DFT results

According to HSE06-D3(BJ)//r2SCAN+rVV10 with a ωB97M-V cluster correction, the reaction O-SiHMe2* + H → O-SiHMe(CH2)* + H2 (hydrogen abstraction by a radical; following O-H* + SiH2Me2 → O-SiHMe2* + H2; the grafted Si is bonded to one O of the surface) on (101)-oriented alpha-cristobalite SiO2 with a silanol number of 4.9 OH/nm2 (all single silanols) (calculated in a cell of 1.63 square nanometers) (remark: not checked against measurements) has a reaction energy from separated reactants to separated products of 0.00 eV, a reaction energy from isolated reactants to adsorbed products (before desorption) of -0.02 eV and an E_des of the gas-phase product of 0.03 eV.
At the CCSD(T)//ωB97X-D3(BJ) level, ion-pair production in the gas phase (e + ClO2 → ClO⁺ + O⁻ + e) (remark: not checked against measurements) shows a 0 K thermochemical limit for the reaction of 11.83 eV.
At the r2SCAN+rVV10//rev-vdW-DF2 level, CH3CH(CH2)CH3 adsorbed on the Al-terminated Al3Ti(110) surface (remark: the same calculation in rev-vdW-DF2 missed its lab check) shows a formation energy referenced to gas-phase CH4 and H2 of 2.62 eV.
At the DD-PBE0 level, Cu substituting for Si at the Σ5 (310)[001] symmetric tilt grain boundary in diamond-cubic Si (charge 0, one solute atom per 0.94 nm²) (remark: not checked against measurements) shows an E_seg at the most favorable segregation site, relative to a substitutional site in bulk Si (negative if bound) of -0.72 eV.
According to RPBE on rescaled r2SCAN geometries, a freestanding 3.03-nm-thick (111)-oriented thin film of cubic IrAl [Pm-3m, No. 221] (35-layer slab, Al-terminated on both sides) (remark: this method missed its lab check on elements' work functions) has a work function of 4.61 eV.
According to PBEsol + Landauer transport, F at the asymmetric 31° grain boundary (-5 -3 4)/(-3 2 1) in θ-CuAl2 (most stable arrangement found, 3.63 solute atoms per nm²) (remark: the same calculation in r2SCAN missed its lab check on pure metals' clean boundaries; the solute changed the boundary's structure; may depend on the cell's size; may not be converged) has an additional specific resistance due to the solute of 0.314 fΩ m², a specific resistance (resistance × area) of 1.25 fΩ m², an average electron reflection coefficient, incident from the (-5 -3 4) grain of 55.7 %, an average electron reflection coefficient, incident from the (-3 2 1) grain of 54.2 % and a Landauer conductance per unit area of 0.4411 ×10¹⁵ S/m².
According to HSE06 (relaxed in HSE06), an O vacancy in amorphous In-Ga-Zn oxide (In:Ga:Zn = 1:4:1) (32 sampled sites that can trap electrons, Fermi level at the conduction band minimum) (remark: a learned potential made the glass; not checked against measurements) has a percentage of sites whose stable charge state is 0 of 69 % and a percentage of sites whose stable charge state is +2 of 31 %.
At the LAK with a full core hole on r2SCAN geometries level, an O atom (neighbours In at 2.01 Å (which has 5 O), In at 2.06 Å (5 O), In at 2.12 Å (6 O); 2.94 Å from the defect) at an O vacancy (charge +2; the missing O was bonded to 4 In; nearest metals In at 2.5 Å, In at 2.6 Å, In at 2.6 Å, In at 2.8 Å and In at 3.3 Å) in amorphous In2O3 (1 eV broadening, energy scale calibrated to ZnO's measured peak) (remark: not checked against measurements; a learned potential made the glass) shows an O K-edge XAS peak cross-section (1st of 4 peaks) of 1.06 Mb, an O K-edge absorption cross section at the 2nd of 4 peaks of 0.65 Mb, an oxygen K-edge X-ray absorption cross section at peak 3 of 4 of 0.52 Mb and a peak absorption cross section σ_peak at the oxygen K edge (4th peak out of 4) of 0.46 Mb.
At the a collision-limit estimate on CCSD(T)//PBE0-D3(BJ) level, the gas-phase reaction AsCl2(NHtBu) → AsCl2 + NHtBu (remark: not checked against measurements) shows a maximum possible log10 k∞ at 200 °C, k∞ in s⁻¹ of -10.6, a maximum possible log10 k∞ at 300 °C, k∞ in s⁻¹ of -5.3 and a maximum possible log10 k∞ at 400 °C, k∞ in s⁻¹ of -1.5.
At the r2SCAN on r2SCAN+rVV10 geometries level, a surface Al atom (bonded to 3 O, and to Cl of the adsorbate; 0.3 Å above the adsorbate-free surface's top heavy atom; one of 3 alike) beside reacted SnCl4 (split into Cl3Sn (on Al and O) and Cl (on Al)) on clean (0001)-oriented α-Al2O3 surface (areal coverage of 0.73 per square nanometer) (remark: other products may be lower) shows a Bader effective charge of aluminum in the ground state of 2.46 e and a QTAIM charge of Al in the presence of the core hole, including the hole's charge of 2.87 e.
According to transition-state theory with Eckart tunneling on ωB97M-V//ωB97X-D3(BJ), the gas-phase abstraction Ru(cymene)(tmm) + H → Ru(cyclo[C(C(CH3)2)CHCHC(CH3)CHCH])(tmm) + H2 (cymene: p-cymene, tmm: trimethylenemethane) (remark: not checked against measurements) has a log10 of the bimolecular rate constant in cm³/(molecule·s) at 100 °C (high-pressure limit) of -13.2, a log10 of the bimolecular rate constant in cm³/(molecule·s) at 200 °C (high-pressure limit) of -12.7, a log10 of the bimolecular rate constant in cm³/(molecule·s) at 300 °C (high-pressure limit) of -12.3 and a log10 of the bimolecular rate constant in cm³/(molecule·s) at 400 °C (high-pressure limit) of -12.0.
According to r2SCAN-D4//ωB97X-D3(BJ), the gas-phase ion-pair formation e⁻ + Ta(CH2Ph)Cl4 → Ta(CH2Ph)Cl3⁺ + Cl⁻ + e⁻ (remark: not checked against measurements) has a 0 K thermochemical limit for the reaction of 6.52 eV.
According to HSE06+rVV10 on r2SCAN+rVV10 geometries, one molybdenum atom on free-standing monolayer 1H-WSe2 with a vacancy of one tungsten and three of its selenium neighbours (cut from the upper face) (remark: not checked against measurements; a trap on the path costs more to leave; leaving the opening costs more) has an energy barrier for penetration through the sheet from above, measured from the landing site of 1.14 eV and a ΔE‡ for upward passage through the sheet, relative to the landing site on the lower face of 0.29 eV.
According to r²SCAN, the O-site N dopant in amorphous InGaZnO (In/Ga/Zn = 2/1/2) (oxygen position formerly bound to one gallium (1.90 Å) and two indium atoms (2.04, 2.11 Å)) (remark: a learned potential made the glass; not checked against measurements, and a related check on crystals missed; a single hole may be bound too weakly; one site in one model) has a trap depth E_c − E_t (+1/0) of 0.65 eV, a trap depth E_c − E_t (0/-1) of 0.86 eV, a trap level E_t − E_v (+1/0) of 0.46 eV and a trap level E_t − E_v (0/-1) of 0.25 eV.
At the RPBE on r2SCAN geometries level, vacancy-mediated Ru diffusion in hexagonal hafnium metal [P63/mmc, No. 194] (substitutional on the Hf site, paired with V_Hf) (remark: not checked against measurements) shows an E_m in the (001) plane of 0.73 eV, an upper bound on the migration barrier for three-dimensional diffusion of 0.78 eV, an E_saddle,max (solute hops) − E_min (solute–vacancy pair) of 0.73 eV and an impurity–vacancy binding energy (positive if attractive) of 0.13 eV.
At the ωB97X-D3(BJ) level, gaseous Sn(dmamp)2⁻ (doublet, rearranged, anion of: bis(1-dimethylamino-2-methyl-2-propoxo)tin) (remark: the ion is at best metastable) shows a minimum interatomic separation between Sn and O of 2.061 Å and a minimum interatomic separation between Sn and N of 4.633 Å.
According to ωB97X-D3(BJ), the gas-phase reaction WF6 + cyclo[CH2SiH2CH2SiH2] → W(CH2SiH2CH2SiH2F)F5 (second reactant: a molecular model of a carbosilane ring of two Si; surface modeled: a low-k organosilicate) has a reacting W-F bond length in reactant 1 of 1.84 Å, a MBO of the reacting W–F bond in reactant 1 of 1.09, a W partial charge in the first reactant (Hirshfeld scheme) of 0.99 e, a reacting Si-C bond distance in reactant 2 of 1.89 Å, a MBO(Si–C) for the reacting bond in the second reactant of 1.03 and a q_Hirshfeld(Si) at the reaction site in reactant 2 of 0.34 e.
At the r2SCAN+rVV10 level, Y-doped wurtzite Al0.67Sc0.33N with Y on 16.7% of cation sites ((0001) layer biaxially strained by -1%, one quasi-random Al24Sc16Y8N48 structure, one polar domain) (remark: not checked against measurements) shows a stiffness matrix element C11 of 258 GPa, a stiffness matrix element C12 of 153 GPa, a stiffness matrix element C13 of 132 GPa, a stiffness matrix element C33 of 182 GPa and a stiffness matrix element C44 of 87 GPa.
At the harmonic transition-state theory on RPBE//rev-vdW-DF2 level, the reaction C2H4* → 2 CH2* on Al-terminated γ-TiAl(110) shows a log10 of the reverse rate constant in s⁻¹ at 300 °C, per site at unit coverages of -3.5 and a log10 of the reactive sticking coefficient at 300 °C of -16.0.
According to harmonic transition-state theory on rev-vdW-DF2, the conversion of adsorbed CH3CH and adsorbed oxygen into adsorbed CH2CH and adsorbed OH on Rh(211) (remark: this method missed its lab check on barriers) has a log10 of the forward rate coefficient in s⁻¹ per surface site at 200 °C, for unit coverages of the reactants of 3.2, a log10 of the forward rate coefficient in s⁻¹ per surface site at 300 °C, for unit coverages of the reactants of 4.7, a log10 of the forward rate coefficient in s⁻¹ per surface site at 400 °C, for unit coverages of the reactants of 5.8 and a log10 of the reverse rate constant in s⁻¹ at 300 °C, per site at unit coverages of 2.1.
At the a mean-field microkinetic model on optB88-vdW//rev-vdW-DF2 (worse than guessing on published processes) level, RhSi growth on the Si-terminated (011) surface of MnP-type RhSi (lattice parameters b < a < c) by thermal ALD with RhH(PF3)4 first and SiH2I2 second (doses: 10 Pa for 2 s then 100 Pa for 10 s, with 5 s purges) (remark: this model missed its lab check; growth from the precursor alone may be false; no growth of RhSi, with solid SiP favoured; that may be false, as this functional puts deposition too far uphill; not yet steady) shows a net Rh gain per ALD cycle at a substrate temperature of 300 °C of 0.042 atoms/nm² and a net Si gain per ALD cycle at a substrate temperature of 300 °C of 0.055 atoms/nm².
According to HSE06 (partly with r2SCAN force constants) + T-matrix and Boltzmann transport, H on O's site in α-Ga2O3 [R-3c] (charge +1, no free-carrier scattering, 1e20 defects/cm³) (remark: the same calculation in r2SCAN missed its lab check on dopants that give free carriers; the defect's scattering is probably a little low) has an avg. phonon-defect scattering rate (ΔIFC only, f = 1.5 THz) of 0.89 ns⁻¹, an avg. phonon-defect scattering rate (ΔIFC only, f = 2 THz) of 3.4 ns⁻¹, an avg. phonon-defect scattering rate (ΔIFC only, f = 3 THz) of 43 ns⁻¹, an avg. phonon-defect scattering rate (ΔIFC only, f = 4 THz) of 48 ns⁻¹, an avg. phonon-defect scattering rate (ΔIFC only, f = 6 THz) of 64 ns⁻¹ and an avg. phonon-defect scattering rate (ΔIFC only, f = 8 THz) of 54 ns⁻¹.
According to r²SCAN, cubic germanium [Fd-3m, No. 227] (fully relaxed (111)[-1-12] shear deformation) (remark: not checked against measurements; in r2SCAN an instability sets in before the peak) has an engineering shear strain γ at the ideal shear strength of 24.5 %.
According to HSE06, oxygen interstitial (O_i) in a-In-Ga-Zn-O with In:Ga:Zn = 1:1:4 (at a site where it rests at charge 0 as a peroxide ion, with O bonded to Zn at 2.02 Å, Zn at 2.06 Å, In at 2.62 Å, and O bonded to Zn at 2.03 Å, Zn at 2.05 Å, Zn at 2.10 Å) (remark: a learned potential made the glass; not checked against measurements, and a related check on crystals missed; a single hole may be bound too weakly; one site in one model) has a trap depth E_c − E_t (0/-1) of 0.49 eV, a trap depth E_c − E_t (-1/-2) of 0.92 eV, a trap level E_t − E_v (0/-1) of 1.89 eV and a trap level E_t − E_v (-1/-2) of 1.46 eV.